Computed values

Within r2SCAN+D3(BJ), ZrTe (P4/nmm) (-1.2% biaxial strain in the (001) plane) is found to have a lowest optical phonon at the zone centre (negative if imaginary) of 69.32 cm⁻¹.
Experimentally, unstrained PbSe (NaCl type, Fm-3m) has a zone-centre TO phonon of 44 cm⁻¹ (77 K). B1 PbSe (-3.6% uniaxial strain along [111], other dimensions held) was studied in PET-OMAD-S (machine-learned potential) (remark: without LO-TO splitting), where its top optical phonon equals 71 cm⁻¹.
In2GaN3 (P-3m1) (-1% biaxial strain in the (0001) plane) was studied in HSE06@PBE, where its calculated smallest direct gap equals 1.669 eV.
Within r2SCAN+D3(BJ), HfZr2S6 (P-31m) is found to have a density of 4.516 g/cm³, a mean distance to the nearest neighbour of 2.545 Å, a lattice constant a of 6.334 Å, a lattice constant c of 5.855 Å and a mean distance from S to its 3 nearest neighbours of 2.555 Å.
Within HISS, ordered Hf2Ni2Al0.5Ga0.5Sb (I-4) is found to have a mean electron mass of 0.39 electron masses.
WPtCu (P4/nmm) was studied in PBEsol, where its resistivity at 300 K equals 11 μΩ cm.
Within PBEsol, LaCo2NiC (P4/mmm) is found to have a density of states within about 0.4 eV of the Fermi level of 0.770 states/eV per atom and a highest zone-centre vibration of the computed cell of 600.6 cm⁻¹.
Within r2SCAN, ordered Ti0.75Hf0.25Al2 (P3m1) is found to have a volume of 16 Å³ per atom.
Within HISS, Sn2AsSe (R-3m) is found to have a calculated band gap of 0.0 eV.
As measured, CdIn2S4 (phase not stated) has a Debye temperature of 422 K (150 K, calorimetric, effective value at the stated temperature). Within PBEsol, CdIn2S4 (I-4) is found to have an elastic constant C33 of 44.13 GPa, an elastic constant C44 of 24.19 GPa, a Poisson's ratio (Hill average) of 0.273, a longitudinal speed of sound in a polycrystal of 3.413 km/s, a transverse speed of sound in a polycrystal of 1.907 km/s and an elastic Debye temperature of 215.5 K.
PtTe (R-3m) (+1.6% biaxial strain in the (0001) plane, other dimensions held) was studied in HISS, where its density of states within about 0.2 eV of the Fermi level equals 0.373 states/eV per atom and its mean Fermi velocity equals 9.376 10⁵ m/s.
Within PBEsol, B1 TiC (+2% uniaxial strain along [111]) is found to have a density of states within about 0.2 eV of the Fermi level of 0.152 states/eV per atom, a mean Fermi velocity of 5.441 10⁵ m/s, an energy relative to the unstrained cell of 4.993 meV/atom and a uniaxial stress, positive in tension of 8.342 GPa.
BeHgCdS3 (Imm2) was studied in SevenNet-0 (machine-learned potential), where its volume equals 22 Å³ per atom.
Within PET-MAD-S 1.6 (machine-learned potential), CaMg2S3 (P-3m1) is found to have a volume of 19 Å³ per atom.
Ti3TaZn2 (P-3m1) was studied in HSE06 (remark: without LO-TO splitting), where its top optical phonon equals 269 cm⁻¹.
SrCuSeF (P4/nmm) (+1% uniaxial strain along [110]) was studied in r2SCAN, where its lowest optical phonon at the zone centre (negative if imaginary) equals 37.40 cm⁻¹.